PBEsol + Boltzmann transport with a constant relaxation time predicts that B2 HgMg (r2SCAN lattice parameters and atomic positions) (remark: the same calculation in r2SCAN missed its lab check on Hall coefficients for a constant mean free path; the mean Hall coefficient's sign depends on the scattering that is assumed) has an ordinary low-field Hall coefficient R_H at 295 K (negative for electrons) of -0.046 ×10⁻¹⁰ m³/C. r2SCAN predicts that Cl solute atom at the [1-10]-axis Σ3 symmetric tilt CSL boundary on the (112) plane of bcc Mo (solute concentration at the boundary of 1 atom/0.73 nm²) (remark: not checked against measurements) has an energy change on moving the solute from a substitutional site in bulk Mo to its most stable site on either fracture surface of -6.65 eV. r2SCAN gives an added Co atom in a-Al2O3 (in the +1 charge state, mean over the most stable site of each cell) (remark: this method missed its lab check; a learned potential made the glass) a first-neighbour distance of the Co atom of 1.95 Å. optB88-vdW//r2SCAN+rVV10 gives a full inhibitor layer of aniline (bound by aniline + OH* → C6H6N* + H2O) on disordered RuO2 on Ru(0001) with an OH density of 3.8 nm⁻² (ruthenium native-oxide model) (1.57 nm² supercell, coverage of 3.8 molecules/nm²) (remark: r2SCAN+rVV10 missed its lab check on layers' densities and losses; its electronic state is in doubt; one patch of a glass that a learned potential made; sensitive to the site) a mean reaction energy per molecule of -0.73 eV. r2SCAN ΔSCF predicts that a Ga atom (neighbours O at 1.79, 1.83, 1.84 and 1.91 Å; nearest metal Ga at 3.03 Å) in amorphous In-Ga-Zn oxide (In:Ga:Zn = 1:3:6) (defect-free, quenched sample 3) (remark: not checked against measurements; a learned potential made the glass) has a ΔE_B(Ga 2p) with respect to the pristine-film Ga average of -0.13 eV. ωB97M-V//ωB97X-D3(BJ) gives the gas-phase dissociation HSCH2CH2SH⁺ → CH2CH2SH + SH⁺ (parent molecule: 1,2-ethanedithiol) (remark: not checked against measurements) a 0 K dissociation energy of 4.99 eV. HSE06 on r2SCAN+rVV10 geometries predicts that a free-standing (110) film of 6 cation layers cut from tetragonal (P42/nmc) Hf0.5Zr0.5O2 (indexed on a 3.6 × 3.6 × 5.2 Å cell, Hf and Zr in alternate planes, at +3% biaxial strain, bare, held to its symmetry) (remark: not checked against measurements; keeps its phase only while its symmetry is held) has a surface energy per unit area (mean of both faces, relative to the equally strained crystal) of 2.01 J m⁻², a ΔE vs. unstrained bulk m-phase (P21/c) of 779.0 meV per cation and an absolute vacuum-level difference between the two surfaces of 0.00 eV. r2SCAN+rVV10 predicts that the reaction RuCp2 → C10H9Ru* + H* (by C-H scission; RuCp2 = bis(cyclopentadienyl)ruthenium) at a full inhibitor layer of ethanol (bound by EtOH → C2H5O* + ½ H2; 5.7 per nm²), less one molecule per cell, on bare Ru(0001) (1.57 nm² cell) (remark: the inhibitors move aside, over an unknown barrier) has a Bader charge on the reacting Ru atom in the transition state of 0.08 e, a Bader charge on the reacting C atom in the transition state of -0.28 e and a Bader charge on the reacting H atom in the transition state of -0.01 e.